Simulation summary

Ga-site Sb in zinc-blende gallium(III) phosphide (lowest-energy configuration for each charge state) was studied in DFT-HSE06 (remark: not checked against measurements), where its formation energy relative to the unstrained crystal at -1.5% hydrostatic volume strain, defect charge 0 equals 149 meV, its formation energy relative to the unstrained crystal at +1.5% hydrostatic volume strain, defect charge 0 equals -146 meV, its ΔE_form (+2% biaxial strain, (001) plane, q = 0) equals -246 meV and its formation energy change ΔE_form of the defect in charge state 0 (uniaxial stress ∥ [110], +1% strain) equals -102 meV.
Antisite Si on the N sublattice paired with Si-site Al in β-silicon nitride (N site in a shell of 3 Si, mean radius 1.73 Å, charge states +2 and +1 with net moments of 0 μB and 1 μB respectively) was studied in HSE06 + one-dimensional multiphonon theory (remark: it has rearranged away from the named sites; one charge is never the lowest (negative U); such values missed their lab check badly, and real capture can be far faster), where its direct multiphonon hole capture cross-section at 300 K, charge state +1 equals 4.4e-19 cm², its direct multiphonon hole capture cross-section at 150 K, charge state +1 equals 3.3e-20 cm², its direct multiphonon hole capture cross-section at 450 K, charge state +1 equals 1.4e-18 cm², its nonradiative hole capture coefficient at 300 K, direct multiphonon emission, for a centre initially in charge state +1 equals 5.1e-12 cm³/s and its apparent activation energy Eσ for hole capture at charge +1, from the cross-section near 300 K equals 0.08 eV.
the reaction Si2H6* → SiH3SiH2* + H* on Si-terminated tetragonal MoSi2(112) precovered with 4.8 Cl per nm² (1.24 nm² cell) was studied in harmonic transition-state theory on RPBE//rev-vdW-DF2 (remark: the surface itself rearranges; the layer rearranges into a higher form than its reference, and a lower one may exist; only an estimate, as no saddle converged; the reactant is unbound in this method, so this means little), where its log10 of the forward rate constant in s⁻¹ at 200 °C equals 2.1, its log10 of the forward rate constant in s⁻¹ at 300 °C equals 3.8 and its log10 of the forward rate constant in s⁻¹ at 400 °C equals 4.9.
Within r²SCAN with a full core hole, an O atom (neighbours Zn at 1.89 Å (which has 4 O), Zn at 1.91 Å (4 O), In at 2.13 Å (6 O)) in amorphous InGaZnO_x (In/Ga/Zn molar ratio 1/1/2) (quenched structure 8, no defects, broadening of 1 eV, energy axis shifted so the ZnO peak matches experiment) (remark: not checked against measurements; a learned potential made the glass) is found to have an O K-edge XAS peak cross-section (1st of 2 peaks) of 0.98 Mb and a maximum cross-section σ_max of O K-edge absorption peak 2 of 2 of 1.02 Mb.
layered hexagonal (held flat) AlN with Be on 16.7% of the cation sites and Ti on 16.7% of the cation sites (stress-free, one quasi-random Al32Be8Ti8N48 cell) was studied in r²SCAN+rVV10, where its effective CN of Al equals 4.5, its average first-shell bond length of Al equals 1.933 Å, its effective CN of Be equals 3.6, its average first-shell bond length of Be equals 1.830 Å, its effective CN of Ti equals 4.6 and its average first-shell bond length of Ti equals 1.960 Å.
A Ti atom (bonded to 5 N at 2.02 to 2.17 Å and 1 O at 2.15 Å; bonded to the added O; 4.4 Å into the electrode from the electrode's other outer plane) at O on N's site (4.4 Å into the electrode from the electrode's outer plane) in a stack of stack of HfO2 (monoclinic, (010) orientation) between TiN(001) electrodes with its oxygen content raised by 7.5 atoms/nm² was studied in LAK ΔSCF on r²SCAN geometries (remark: atoms' shifts narrowly missed their lab check; one small model of the interface), where its Ti 2p3/2 XPS peak position in binding energy (EF = 0, calibrated to one measured peak) equals 455.20 eV and its Ti 2p XPS chemical shift from the mean line of the electrode interior in the defect-free stack equals 0.18 eV.
An O atom (neighbours Ga at 1.91 Å (which has 5 O), Ga at 1.92 Å (5 O), Zn at 2.02 Å (5 O); 2.94 Å from the defect) at an O vacancy (charge 0; the missing O was bonded to 2 Ga and 2 Zn; nearest metals Ga at 1.5 Å, Ga at 1.7 Å, Zn at 2.5 Å, Zn at 2.6 Å and Ga at 3.3 Å) in Ga-Zn-O in the amorphous phase (Ga:Zn at. ratio 5:1) (broadened by 1 eV, energy scale aligned to the experimental peak of ZnO) was studied in LAK with a full core hole on r²SCAN geometries (remark: such values missed their lab check; a learned potential made the glass), where its X-ray absorption onset E_onset at the O K edge (0.25 Mb criterion) equals 531.89 eV, its E_centroid (O K-edge XAS, 528–548 eV) equals 538.89 eV, its energy position of peak 1 of 3 in the O K-edge X-ray absorption near-edge structure equals 534.9 eV, its hν at the 2nd of 3 O K-edge absorption maxima equals 539.7 eV and its O K-edge XANES peak position (peak 3 of 3) equals 542.1 eV.
Within harmonic transition-state theory on RPBE//rev-vdW-DF2, the reaction Ru(C6H6)(chd)* → Ru(cyclo[CCHCHCHCHCH])(chd)* + H* on Ru(10-15) precovered with 1.2 chd per nm² (1.69 nm² cell, chd: 1,3-cyclohexadiene) (remark: an adsorbate's ring lies on the surface, and has nearly left its metal; may be too fast, as any rise to the separated fragments isn't counted) is found to have a log10 of the forward rate constant in s⁻¹ at 200 °C of 3.3, a log10 of the forward rate constant in s⁻¹ at 300 °C of 5.0 and a log10 of the forward rate constant in s⁻¹ at 400 °C of 6.2.
An ordered monolayer of the silanetriol C6H8O3Si (O-H* + R-Si(OH)3 → O-Si(OH)2R* + H2O, R = phenyl) on hydroxylated alpha-Al2O3(1-102), 4.1 terminal OH nm⁻² and 4.1 bridging OH nm⁻² (surface density 4.11 molecules per nm², 2 in each cell) was studied in optB88-vdW on rev-vdW-DF2 geometries (remark: not checked against measurements; the silanes aren't cross-linked; protons moved, so the layer isn't quite the equation's product), where its per-molecule reaction energy ΔEr (from the uncoated surface and gaseous reactant, ΔEr < 0 favorable) equals -2.53 eV.
An O atom (neighbours Ga at 1.84 Å (which has 4 O), Zn at 2.01 Å (4 O), In at 2.11 Å (6 O), In at 2.59 Å (7 O)) in amorphous In-Ga-Zn oxide (In:Ga:Zn = 1:2:1) (defect-free, quenched sample 7, 1 eV broadening, energy scale calibrated to ZnO's measured peak) was studied in LAK with a full core hole on r²SCAN geometries (remark: not checked against measurements; a learned potential made the glass), where its O K-edge XAS peak cross-section (1st of 2 peaks) equals 1.15 Mb and its maximum cross-section σ_max of O K-edge absorption peak 2 of 2 equals 0.93 Mb.
Within DFT-r2SCAN, an In atom (with a share of the trapped electrons; neighbours O at 2.07, 2.11 and 2.15 Å; nearest metal In at 2.94 Å; 3.76 Å from the defect) at an O vacancy holding one H (charge -1; as H on metal; the missing O was bonded to 3 In and 1 Zn; nearest metals In at 1.8 Å, In at 2.3 Å, Zn at 2.7 Å, In at 3.7 Å and In at 3.8 Å) in amorphous In-Zn oxide (In:Zn = 2:1) (remark: not checked against measurements; a learned potential made the glass; it may ionize in a larger cell; metals trap two of the electrons, and in HSE06 such forms are almost never as stable as charge +1; without the cell's charged background, about 0.2 eV higher per unit of positive charge; with the core hole its sign may differ) is found to have a ΔEB(In 1s, initial state) with respect to the pristine-film In average of 0.31 eV and an initial-state chemical shift of the In 1s XPS binding energy from the same atom's defect-free value of 0.72 eV.
Within r²SCAN+rVV10, an isolated Pt adatom on Au(111) under 3% biaxial compressive strain (remark: not checked against measurements) is found to have a minimum activation energy for surface diffusion by hopping of 0.068 eV.